Computed values

gas-phase dissociation Hf(vinyl)(NMe2)3 → Hf(vinyl)(NMe2)2 + NMe2 / ωB97M-V//ωB97X-D3(BJ) (remark: not checked against measurements) / BDE(0 K): 4.20 eV
gas-phase dissociation SnH2(NMe2)2 → SnH(NMe2)2 + H / CCSD(T)//ωB97X-D3(BJ) (remark: not checked against measurements) / BDE(0 K): 2.99 eV
the gas-phase dissociation W(CO)4(thf) → W(CO)3(thf) + CO, thf: tetrahydrofuran / B2GP-PLYP-D3(BJ)//ωB97X-D3(BJ) (remark: not checked against measurements) / BDE(0 K): 1.94 eV
GeCl4 + NH3 dissociation channel of the isolated GeCl4(NH3) molecule / CCSD(T)//ωB97X-D3(BJ) (remark: not checked against measurements) / BDE(0 K): 0.10 eV